DFT results

Within ωB97X-D3(BJ), the gas-phase protolysis Hf(CH3O)4 + PH3 → Hf(CH3O)3(PH2) + CH3OH is found to have a newly formed Hf–P bond distance in product 1 of 2.60 Å, a Mayer bond order between the newly bonded Hf and P atoms in the first product of 0.94, a first product's Hirshfeld charge on hafnium of 0.78 e, a length of the new hydrogen–oxygen bond in the second reaction product of 0.96 Å and a Mayer bond order between the newly bonded H and O atoms in the second product of 0.98.